Crystal	Space group	System	Theory	Remark	Result
In2GaAlSe6	C2/c	(010) surface, 8.2 Å film	HSE	-	electron affinity χ 4.88 eV
PbCdS2	Cm	-	r²SCAN	-	lattice parameter along the a axis 21.01 Å; lattice parameter b 4.035 Å; length of lattice vector c 6.999 Å; angle β between the conventional lattice vectors a and c 109.5 °
TaCoNiSi₃	#160	substitutional Al impurity at the Si site (AlSi) (next to 3 Co and 1 Ni), 1 of 12 replaced	optPBE-vdW	-	electronic DOS in a window of about ±0.4 eV centered on the Fermi energy 0.236 states/eV per atom
Sc₂ZnAl₂	#127	(100) slab, 9.8 Å slab	SG4	-	electronic DOS in a window of about ±0.2 eV centered on the Fermi energy 0.900 states/eV per atom
Cu₂HfSe₃	#2	substitutional I impurity at the Se site (ISe) (next to 3 Cu and 3 Hf), 1 of 12 replaced	GGA-PBEsol	-	theoretical widest band gap in the vicinity of the Fermi level 0.559 eV; theoretical HOMO-LUMO gap 0.000 eV
MgIn₂SeSTe₂	#1	-	mBEEF	doubtful: it includes the strain energy of another functional's geometry	heat of formation -0.73 eV per atom
Ta2Rh2In	-	(001) film, about 8 Å thick (on the ordered crystal's own axes), with V for the outermost Ta	LDA	-	magnetic moment 0.84 Bohr magnetons per atom
Sn₂OFBr	#12	substitutional In impurity at the Sn site (InSn), 1 of 12 replaced	GGA-PBEsol	-	total spin moment ms of the cell 1 μ_B; largest single-site spin moment (m_max) 0.218 μ_B
Zr₂Ni₂Si₃	#11	substitutional Hf impurity at the Zr site (HfZr) (9-fold site), 1 of 8 replaced	r2SCAN+SOC	-	electronic DOS in a window of about ±0.4 eV centered on the Fermi energy 0.426 states/eV per atom
TiTa₂Ge₆	#21	-	r²SCAN	-	average volume per atom 15.9 Å3/atom
ilmenite-type magnesium titanate	-	substitutional Ir impurity at the Ti site (IrTi), 1 of 8 replaced	LAK	doubtful: it includes the strain energy of another functional's geometry	ΔE_sub 8.25 eV
Mg3Pd4Al2	P-3m1	neutral Al-on-Pd antisite (8-fold site), 36-atom cell	r2SCAN+SOC	-	electronic DOS in a window of about ±0.4 eV centered on the Fermi energy 0.307 states/eV per atom
Pt4AgCu5	P4/mmm	-	PET-MAD-S 1.6 (machine-learned potential)	-	G_VRH 61.09 GPa; Hill-averaged Young's modulus 163.3 GPa; elastic stiffness c11 252.5 GPa; elastic stiffness c12 110.1 GPa; elastic stiffness c13 147.0 GPa; elastic stiffness c33 190.6 GPa
MgYAuAg	-	film, in (110) orientation,, around 7 angstroms thick, outermost silver swapped out for indium	HSE	-	electronic DOS in a window of about ±0.2 eV centered on the Fermi energy 0.472 states/eV per atom
BiSO	#139	neutral vacant S site (VS), 30-atom cell, μi = μi(pure element)	MACE-MPA-0 (machine-learned potential)	-	formation energy 0.56 eV
GaAl2AsSb2	P3m1	S substituting for As (next to 4 Al), 1 in 8	optB86b-vdW	doubtful	total spin moment ms of the cell 0.334 μ_B; largest single-site spin moment (m_max) 0.010 μ_B
CoVO4	C2/m	(001) surface, 5.9 Å film	HSE	doubtful	E_vac − E_VBM 7.69 eV
Pt3Al	Pm-3m	(311) surface, 5.8 Å film	GGA-PBEsol	doubtful: the cells may differ in a second way, such as a distortion that only some of them made, so their differences needn't come from the stated change	WF 5.18 eV
CaAu₂Al	#62	(100) slab, 3.7 Å slab	GGA-PBEsol	-	γ_surf 1.08 J/m²
Pb₅S₃SeTe	#44	-	r²SCAN	doubtful	electron effective mass m* 0.17 mₑ
MoBiF₆	#148	-	HISS	-	largest single-site spin moment (m_max) 2.044 μ_B
In2Te5	Cmc21	-	r2SCAN+D3(BJ)	-	electron effective mass m* 0.27 mₑ
PtS2Cl2	C2/m	sheet, 2 layers	evGW0@r2SCAN	-	theoretical smallest direct gap 2.120 eV
Ca3Pd2Ag	P4/mmm	(110) surface, 10.0 Å film	BEEF-vdW	doubtful: it includes the strain energy of another functional's geometry	γ_surf 0.67 J/m²